First-principles data

r²SCAN run on RuCo2Cu4Au2 (Immm) finished: volume = 13.3 Å³/atom
LDA run on Hf3S5Te (P31m), 2D form, 2 monolayers finished: calculated band gap = 0.73 eV
LDA run on 1T-ZrTe2 (P-3m1), Cu substituting for Zr, 1 in 9 (remark: doubtful: it includes the strain energy of another functional's geometry) finished: substitution energy = 4.11 eV
r²SCAN run on In2Ga5P3Sb4 (P1), Si_{Ga} (site 3 of 5), 1 out of 15 finished: lattice constant a = 4.231 Å, lattice constant b = 4.246 Å, lattice constant c = 24.26 Å, mean distance from the doped site to its 4 nearest neighbours = 2.609 Å, change in volume per atom = 0.452 %
HSE06 run on LaPtPdIn (P-6m2), (11-20)-oriented surface, 9.2 Å thick film finished: work function = 3.58 eV
r2SCAN+SOC run on Nb3TiC2Ge2 (P3m1), (11-20)-oriented surface, 6.3 Å thick film (remark: doubtful: it includes the strain energy of another functional's geometry) finished: surface energy = 2.31 J/m2
r²SCAN run on Ca2Cu2AsSb (P-6m2), neutral As interstitial, 24-atom cell, from the pure elements finished: formation energy = 1.61 eV
rev-vdW-DF2 run on Rh4PdAl5 (P4/mmm), (110)-oriented surface, 4.2 Å thick film finished: work function = 5.04 eV
r²SCAN run on Mn8In (I4/mmm) finished: density of states within about 0.4 eV of the Fermi level = 1.052 states/eV per atom
PBEsol run on bismuth selenide bromide (BiSeBr), S_{Se} in a sheet, 1 out of 12 (remark: doubtful) finished: electron affinity = 4.64 eV
PET-MAD-S 1.6 (machine-learned potential) run on BaCuSi (P2_13) finished: volume = 24.2 Å³/atom
optB88-vdW run on Ca2MnSbO6 (P2_1/m), Pt_{Mn}, 1 out of 4 (remark: not the ground state; doubtful: it includes the strain energy of another functional's geometry) finished: substitution energy = 3.98 eV
r²SCAN run on ZrTiGe2O8 (I-4) finished: elastic Debye temperature = 584.3 K
LDA run on Pb5Se4Te (I4/mmm), (100) surface, 8.7 Å film (remark: doubtful: it includes the strain energy of another functional's geometry) finished: surface energy = 0.38 J/m2
r2SCAN+SOC run on Y2ScGa2 (P4/mbm), Hg_{Ga}, 1 out of 12 finished: density of states within about 0.4 eV of the Fermi level = 0.899 states/eV per atom
rVV10 run on TaSn2S6 (C2/m), 2D form, 2 monolayers finished: cleavage energy = 0.38 J/m2
r2SCAN+rVV10 run on ordered Hf0.5Ti1.5CN (P4mm), Mo_{Ti} (site 1 of 3), 1 out of 12 finished: density of states within about 0.4 eV of the Fermi level = 0.304 states/eV per atom
PBEsol run on Rb3LaCl6 (R-3) finished: lattice constant a = 8.130 Å, lattice constant c = 19.50 Å
MS1 run on ZrTaC2 (P4/nmm), (100)-oriented surface, 8.0 Å thick film finished: work function = 3.31 eV
r²SCAN run on FrRbK2Br2Cl2 (P2/m) (remark: doubtful) finished: hole mass (harmonic mean over directions) = 1.684 m_e
PBEsol run on Rb2TcCl2Br4 (I4/mmm) finished: bulk modulus = 15 GPa
PBEsol run on Ca3Ni7Si2 (R-3m) finished: density of states within about 0.4 eV of the Fermi level = 0.573 states/eV per atom, shear modulus (Hill average) = 54.47 GPa, Young's modulus (Hill average) = 140.7 GPa, elastic constant C11 = 178.3 GPa, elastic constant C12 = 67.49 GPa, elastic constant C13 = 77.59 GPa
BEEF-vdW run on ordered HfTaSe3.5Te0.5 (Pm), Cl_{Se} (site 5 of 7), 1 out of 14 finished: density of states within about 0.4 eV of the Fermi level = 0.445 states/eV per atom
PBEsol run on ZrV2B2 (I4/mmm), (100) surface, 5.1 Å film finished: density of states within about 0.2 eV of the Fermi level = 0.842 states/eV per atom, spin polarisation near the Fermi level = -7.65 %, largest spin moment on one atom = 0.453 μB
PBEsol run on UAu2Sn (R-3m) finished: density of states within about 0.4 eV of the Fermi level = 1.698 states/eV per atom, largest spin moment on one atom = 2.108 μB
HLE17 run on MnFeHfSi2 (I-4m2), (100) surface, 5.5 Å film finished: calculated band gap = 0.00 eV
r²SCAN run on Rb2In2As2O (C2/m) finished: volume = 27.8 Å³/atom
vdW-DF2 run on wurtz-kesterite Li2CoSnS4, Bi_{Co}, 1 out of 4 finished: net spin moment of the cell = 8 μB, largest spin moment on one atom = 2.205 μB
r2SCAN+rVV10 run on Ti2TaMoCo8 (Pmm2), Hf substituting for Ti (next to 12 Co, 2 Ta and 2 Ti), 1 in 4 (remark: doubtful: it includes the strain energy of another functional's geometry) finished: substitution energy = -0.17 eV
DD-PBE0 run on TiGe3O8 (Pmmm), Sb substituting for Ti, 1 in 4 finished: calculated widest gap near the Fermi level = 2.084 eV, calculated gap between filled and empty levels = 1.612 eV, net spin moment of the cell = 1 μB, largest spin moment on one atom = 0.428 μB
HSEsol run on TiSn2 (Fddd), (010) surface, 7.3 Å film (remark: doubtful: it includes the strain energy of another functional's geometry) finished: surface energy = 1.14 J/m2
PBEsol run on CrAs2 (Pnn2) finished: lattice constant a = 5.381 Å, lattice constant b = 6.255 Å, lattice constant c = 2.983 Å